First-principles data

We ran DFT (r2SCAN) on the point defect Pb_Sb (4-fold site) in Ba2Cu4GeSb3 (space group C222, orthorhombic) (1-in-9 replacement) and found that its energy of substitution is 0.68 eV. We ran DFT-PBEsol on the point defect Si_O in rhombohedral BaTiO3 (1-in-21 replacement) and found that its energy of substitution is 9.77 eV. When the point defect Bi_Te (site 3 of 4) in TiMo3Te8 (space group Pmm2, orthorhombic) (1-in-16 replacement) is calculated with rVV10, the energy of substitution is 1.14 eV. When the point defect Pb_Rh in RhBO3 (space group R-3c, rhombohedral) (1-in-8 replacement) is calculated with DFT (r2SCAN) (remark: doubtful), the energy of substitution is 1.20 eV. When Al substituting for Zn (site 3 of 6) in Mg2Zn6S5Se3 (space group P3m1) (1 in 18) is calculated with hybrid DFT (HSE06) (remark: doubtful: it includes the strain energy of another functional's geometry), the energy of substitution is 1.36 eV. When the point defect Au_Ta in Ba2LaTaO6 (space group R-3, rhombohedral) (1-in-4 replacement) is calculated with MS1 (remark: doubtful: it includes the strain energy of another functional's geometry), the energy of substitution is 10.12 eV. We ran PET-OMAD-S (machine-learned potential) on the point defect Ta_Zr in L12 ZrAl3 (1-in-8 replacement) and found that its energy of substitution is 1.35 eV. When the point defect P_N (site 4 of 4) in Ta3Nb5C4N4 (space group Cm, monoclinic) (1-in-12 replacement) is calculated with hybrid DFT (HSE06), the energy of substitution is 2.67 eV. When Ru substituting for Rh in Rh2CuSi (space group Fm-3m) (1 in 16) is calculated with DFT-PBEsol, the energy of substitution is 0.72 eV. We ran MACE-MPA-0 (machine-learned potential) on the point defect Au_Co (site 2 of 3) in Co5Al4Ge (space group P4/mmm, tetragonal) (1-in-20 replacement) and found that its energy of substitution is 1.19 eV. When the point defect S_Cl (site 1 of 3) in CsAlCl4 (space group Pnma, orthorhombic) (1-in-32 replacement) is calculated with PET-OMat-S (machine-learned potential), the energy of substitution is 2.89 eV. When Sn substituting for Al (site 1 of 5) in InAl5P4Sb2 (space group P3m1) (1 in 15) is calculated with DFT (r2SCAN), the energy of substitution is 1.82 eV.